Relaxed structures from a DFT study of the fcc Ir(111) / one sheet of h-BN / fcc Ir(111) junction

They can include metastable forms and reference structures, such as a clean host or a free molecule. Learned potentials proposed many of the starting structures, and made any amorphous part.

One of the parted halves (Ir65), relaxed in r2SCAN+rVV10 with the first 26 atoms held:
65
Lattice="9.8884 0 0 -4.9442 8.5636 0 0 0 38" pbc="T T F"
Ir 5.705 0.22 6.5
Ir 3.043 0.878 6.5
Ir 0.38 1.537 6.5
Ir 7.606 2.196 6.5
Ir 4.944 2.855 6.5
Ir 2.282 3.513 6.5
Ir -0.38 4.172 6.5
Ir 6.846 4.831 6.5
Ir 4.184 5.49 6.5
Ir 1.521 6.148 6.5
Ir -1.141 6.807 6.5
Ir -3.803 7.466 6.5
Ir 3.423 8.124 6.5
Ir 1.521 0.439 8.7
Ir 8.747 1.098 8.7
Ir 6.085 1.757 8.7
Ir 3.423 2.415 8.7
Ir 0.761 3.074 8.7
Ir -1.902 3.733 8.7
Ir 5.325 4.392 8.7
Ir 2.662 5.05 8.7
Ir 0 5.709 8.7
Ir -2.662 6.368 8.7
Ir 4.564 7.027 8.7
Ir 1.902 7.685 8.7
Ir -0.761 8.344 8.7
Ir 7.228 0.657 10.892
Ir 4.566 1.315 10.891
Ir 1.903 1.974 10.891
Ir -0.759 2.633 10.892
Ir 6.467 3.292 10.892
Ir 3.804 3.95 10.892
Ir 1.142 4.609 10.892
Ir -1.52 5.268 10.891
Ir 5.706 5.927 10.892
Ir 3.044 6.585 10.892
Ir 0.382 7.244 10.892
Ir -2.281 7.903 10.891
Ir -4.943 8.561 10.892
Ir 5.708 0.216 13.092
Ir 3.046 0.875 13.092
Ir 0.384 1.534 13.092
Ir 7.61 2.192 13.092
Ir 4.947 2.851 13.092
Ir 2.285 3.509 13.093
Ir -0.378 4.169 13.092
Ir 6.849 4.828 13.092
Ir 4.187 5.486 13.092
Ir 1.524 6.144 13.092
Ir -1.138 6.804 13.092
Ir -3.801 7.462 13.093
Ir 3.426 8.121 13.092
Ir 1.525 0.436 15.243
Ir 8.751 1.094 15.243
Ir 6.089 1.754 15.243
Ir 3.427 2.412 15.244
Ir 0.764 3.071 15.243
Ir -1.899 3.73 15.243
Ir 5.329 4.389 15.243
Ir 2.666 5.047 15.243
Ir 0.003 5.706 15.243
Ir -2.658 6.365 15.243
Ir 4.567 7.023 15.244
Ir 1.905 7.682 15.243
Ir -0.757 8.341 15.243

One of the parted halves (B16Ir65N16), relaxed in r2SCAN+rVV10 with the first 26 atoms held:
97
Lattice="9.8884 0 0 -4.9442 8.5636 0 0 0 38" pbc="T T F"
Ir 5.723 0.196 28.282
Ir 3.061 0.854 28.282
Ir 0.399 1.513 28.282
Ir 7.625 2.172 28.282
Ir 4.963 2.831 28.282
Ir 2.3 3.489 28.282
Ir -0.362 4.148 28.282
Ir 6.864 4.807 28.282
Ir 4.202 5.466 28.282
Ir 1.54 6.124 28.282
Ir -1.123 6.783 28.282
Ir -3.785 7.442 28.282
Ir 3.441 8.101 28.282
Ir 7.244 0.635 30.482
Ir 4.582 1.294 30.482
Ir 1.92 1.952 30.482
Ir -0.742 2.611 30.482
Ir 6.484 3.27 30.482
Ir 3.822 3.929 30.482
Ir 1.159 4.587 30.482
Ir -1.503 5.246 30.482
Ir 5.723 5.905 30.482
Ir 3.061 6.564 30.482
Ir 0.399 7.222 30.482
Ir -2.264 7.881 30.482
Ir -4.926 8.54 30.482
B 6.003 0.253 18.284
N 4.766 0.966 18.279
N 7.239 0.968 18.272
B -0.177 2.396 18.299
B 2.295 2.395 18.301
B 4.765 2.394 18.294
B 7.238 2.395 18.292
N -1.414 3.107 18.279
N 1.059 3.108 18.254
N 3.53 3.109 18.277
N 6 3.109 18.303
B -1.414 4.533 18.336
B 1.058 4.535 18.262
B 3.527 4.535 18.327
N -0.18 5.247 18.284
N 2.294 5.251 18.274
B -0.176 6.674 18.326
B 2.293 6.677 18.316
N 1.058 7.389 18.275
B 1.06 0.257 18.44
B 3.533 0.253 18.365
B 8.474 0.257 18.353
N -0.175 0.969 18.364
N 2.297 0.967 18.372
B 5.999 4.532 18.402
N -2.652 5.245 18.432
N 4.762 5.25 18.421
N -1.413 7.386 18.403
N 3.53 7.393 18.387
B -2.647 6.674 18.478
B 4.763 6.677 18.468
N -3.885 7.391 18.53
Ir 5.723 0.197 21.743
Ir 3.058 0.86 21.74
Ir 0.392 1.514 21.741
Ir 7.625 2.17 21.743
Ir 4.966 2.828 21.743
Ir 2.299 3.488 21.744
Ir -0.359 4.149 21.744
Ir 6.872 4.805 21.737
Ir 4.204 5.457 21.738
Ir 1.539 6.122 21.743
Ir -1.119 6.789 21.739
Ir -3.788 7.442 21.728
Ir 3.435 8.095 21.739
Ir 7.245 0.632 23.894
Ir 4.581 1.292 23.895
Ir 1.917 1.95 23.895
Ir -0.743 2.61 23.896
Ir 6.485 3.27 23.893
Ir 3.822 3.926 23.895
Ir 1.16 4.585 23.897
Ir -1.501 5.247 23.894
Ir 5.725 5.903 23.89
Ir 3.063 6.559 23.893
Ir 0.399 7.22 23.895
Ir -2.267 7.88 23.89
Ir -4.926 8.536 23.891
Ir 1.539 0.414 26.091
Ir 8.766 1.072 26.09
Ir 6.104 1.732 26.09
Ir 3.441 2.391 26.091
Ir 0.779 3.049 26.092
Ir -1.883 3.708 26.091
Ir 5.343 4.367 26.091
Ir 2.681 5.025 26.092
Ir 0.018 5.684 26.092
Ir -2.644 6.343 26.091
Ir 4.583 7.001 26.091
Ir 1.92 7.66 26.09
Ir -0.743 8.319 26.09
